{"formula": "ordered ZrTe0.25Se0.75", "sg": "Pmm2, orthorhombic", "xc": "DFT (PBEsol)", "ΔHf [eV per atom]": -1.27}
{"formula": "Ti2V2AlN3", "sg": "P6_3/mmc, hexagonal", "xc": "PET-OMAD-S (machine-learned potential)", "ΔHf [eV per atom]": -1.45}